Computed values

[LDA] YGaAl₂ (space group P4/mmm, #123): density of states within about 0.4 eV of the Fermi level = 0.343 states/eV per atom
[r2SCAN] NbWMo₂Se₈ (space group Cm, #8): density of states within about 0.4 eV of the Fermi level = 0.310 states/eV per atom
[HLE17] CrFe₄Rh (space group F4̄3m, #216): density of states within about 0.4 eV of the Fermi level = 0.784 states/eV per atom, spin polarisation near the Fermi level = -11.69 %, largest spin moment on one atom = 3.727 μB
[PBEsol] Y₅Ge₃ (space group P6₃/mcm, #193): density of states within about 0.4 eV of the Fermi level = 0.640 states/eV per atom